formula  case  method  remark  result
amorphous In-Ga-Zn oxide (In:Ga:Zn = 3:2:1)  In atom (bonded to 5 O and 1 H; to 6 O without the defect; 2.23 Å from the defect) at interstitial H (charge -1; as H on metal; nearest metals In at 1.8 Å, In at 2.2 Å, Ga at 3.0 Å, Zn at 3.6 Å and In at 3.7 Å)  r2SCAN  such values missed their lab check, which had only other elements; a learned potential made the glass; usually not the lowest form at this charge; includes a lasting rearrangement of the glass  C_Q(¹¹⁵In) -233 MHz; asymmetry parameter of the nuclear quadrupole interaction 0.30
amorphous InGaZnO_x (In/Ga/Zn molar ratio 2/1/1)  In atom (bonded to 5 O; to 6 O without the defect; 2.13 Å from the defect) at an O vacancy with one H 2.6 Å away (charge -1; as H on metal; the missing O was bonded to 2 In and 2 Zn; the metals nearest to the vacant site are Zn at 1.6 Å, In at 1.9 Å, In at 2.1 Å, Zn at 2.5 Å and Zn at 3.5 Å)  r2SCAN  such values missed their lab check, which had only other elements; a learned potential made the glass; metals trap two of the electrons, and in HSE06 such forms are almost never as stable as charge +1  C_Q(¹¹⁵In) -133 MHz; asymmetry parameter of the nuclear quadrupole interaction 0.29
amorphous ternary oxide containing indium and gallium in a mole ratio of 2 to 1  In atom (bonded to 6 O at 2.10 to 2.30 Å), sample 5, generated by quenching, no defect introduced  r2SCAN with semicore states  such values missed their lab check, which had only other elements; a learned potential made the glass  C_Q(¹¹⁵In) -169 MHz
amorphous ternary oxide containing indium and zinc in a mole ratio of 2 to 1  In atom (bonded to 5 O at 2.09 to 2.18 Å), sample 3, generated by quenching, no defect introduced  r2SCAN with semicore states  such values missed their lab check, which had only other elements; a learned potential made the glass  C_Q(¹¹⁵In) -153 MHz
amorphous InGaZnO_x (In/Ga/Zn molar ratio 5/1/6)  In atom (bonded to 5 O at 2.05 to 2.40 Å), sample 7, generated by quenching, no defect introduced  LAK on r2SCAN geometries  such values missed their lab check, which had only other elements; a learned potential made the glass  C_Q(¹¹⁵In) -173 MHz
amorphous InGaZnO_x (In/Ga/Zn molar ratio 3/1/1)  In atom (bonded to 5 O; 4.00 Å from the defect) at interstitial H (charge +1; as a hydroxyl; nearest metals In at 2.4 Å, Zn at 2.6 Å, In at 2.6 Å, In at 2.9 Å and Ga at 3.0 Å)  r2SCAN  such values missed their lab check, which had only other elements; a learned potential made the glass  C_Q(¹¹⁵In) 116 MHz; asymmetry parameter of the nuclear quadrupole interaction 0.86
amorphous In-Ga-Zn oxide (In:Ga:Zn = 4:1:1)  In atom (bonded to 6 O; 2.92 Å from the defect) at two interstitial H from a split H2 (charge 0; as one H on metal and a hydroxyl; the metals nearest to either H are In at 1.8 Å, In at 2.6 Å, In at 2.6 Å, In at 2.6 Å and In at 2.7 Å)  HSE06 on r2SCAN geometries  such values missed their lab check, which had only other elements; a learned potential made the glass  C_Q(¹¹⁵In) -192 MHz
amorphous ternary oxide containing indium and zinc in a mole ratio of 5 to 1  In atom (neighbours O at 2.09, 2.15, 2.21, 2.24, 2.26 and 2.45 Å; nearest metal In at 3.15 Å; 2.52 Å from the defect) at an O vacancy (charge +2; the missing O was bonded to 3 In; nearest metals In at 2.3 Å, In at 2.5 Å, In at 3.2 Å, In at 3.6 Å and In at 3.7 Å)  HSE06 on r2SCAN geometries  such values missed their lab check, which had only other elements; a learned potential made the glass; includes a lasting rearrangement of the glass  C_Q(¹¹⁵In) 339 MHz; asymmetry parameter of the nuclear quadrupole interaction 0.16